DFT results

WC run on magnesium aluminum boride MgAl2B6 (No. 191) finished: density of states within about 0.2 eV of the Fermi energy = 0.092 states/eV per atom